(110)-oriented Fr<sub>2</sub>NbBr<sub>6</sub> surface (Fm-3m, #225), slab thickness = 7.6 Å / r2SCAN / average nearest-neighbor distance: 2.840 angstrom / film thickness (nucleus to nucleus): 7.367 angstrom / shortest nearest-neighbor distance: 2.545 angstrom